NaRaIrH6 (110) surface in F-43m, cubic, film thickness 11.2 Å by PBEsol → IP 4.50 eV
Mg3V2O8 (magnesium orthovanadate) in R-3m, rhombohedral, (0001) face, film thickness 4.6 Å by HSE06 → IP 4.42 eV
YFeF6 in C2/m, monoclinic, isolated sheet, 1-layer slab by LDA → IP 8.53 eV
GaAl2Sb3 (010) surface in Cc, monoclinic, film thickness 19.5 Å by LDA → IP 4.90 eV
Ag2HgSiS3Te (010) surface in Cm, monoclinic, film thickness 7.9 Å by HSEsol → IP 6.44 eV
Au2BrI, S substituting for I in a sheet, 1 in 9 by r2SCAN (remark: doubtful) → IP 5.07 eV
Cs3F2Cl (10-10) surface in P-3m1, trigonal, film thickness 11.4 Å by PBEsol → IP 5.34 eV
Rb3Na2AuSb2 in R-3m, (11-20) surface, 11.5 Å film by r2SCAN+D4 → IP 2.69 eV
CdGeN2 (cadmium germanium nitride) in I-42d, tetragonal, (110) face, film thickness 5.2 Å by r2SCAN → IP 5.67 eV
CsO3Br (11-20) surface in R3m, rhombohedral, film thickness 12.9 Å by r2SCAN+D4 → IP 6.83 eV
Mg2Cd3SSe4 (11-20) surface in R3m, rhombohedral, film thickness 4.2 Å by r2SCAN → IP 6.29 eV
Cd3ZnS4 (11-20) surface in R3m, rhombohedral, film thickness 6.0 Å by PBEsol → IP 5.91 eV
Ga2SiS (110) surface in I-42d, tetragonal, film thickness 5.9 Å by BEEF-vdW → IP 5.31 eV
CaYIr, thin (110)-oriented layer, slab thickness of about 7 Å by N12-SX → IP 2.84 eV
SrS3 in Aea2, (010) surface, 4.0 Å film by LDA → IP 4.79 eV
In2SnMoO8 in Cmmm, (010) surface, 10.4 Å film by WC → IP 6.99 eV
HgZn2SSe2 (010) surface in Cm, monoclinic, film thickness 8.0 Å by r2SCAN → IP 5.92 eV
RbCo3O6 (010) surface in C2/m, monoclinic, film thickness 8.4 Å by PBEsol → IP 5.55 eV
Hg4ZnSe2Te3 (11-20) surface in R3m, rhombohedral, film thickness 4.4 Å by HISS → IP 5.91 eV
InAl4P4As (11-20) surface in R3m, rhombohedral, film thickness 7.9 Å by PBEsol → IP 5.60 eV
Mo2RuTe4 (010) surface in P-1, triclinic, film thickness 13.9 Å by LDA → IP 4.98 eV
MgTl2SiTe4 (100) surface in I-42m, tetragonal, film thickness 4.2 Å by r2SCAN+SOC → IP 5.43 eV
W3S4Te2 in Cm, monoclinic, isolated sheet, 1-layer slab by rVV10 (remark: doubtful) → IP 4.77 eV
YS2 (yttrium disulfide) in P21/c, monoclinic, (001) face, film thickness 11.6 Å by optB86b-vdW → IP 5.47 eV